Simulation summary

| formula | space group | theory | remark | excess enthalpy over a mechanical mixture of Cmcm SrSc<sub>2</sub>O<sub>4</sub> and Cmcm SrSc<sub>2</sub>S<sub>4</sub> [meV per atom] |
|---|---|---|---|---|
| Sr2Sc4S5O3 | Amm2 | DFT-PBEsol | doubtful: the cell and its end members may not have kept one structure | 121.3 |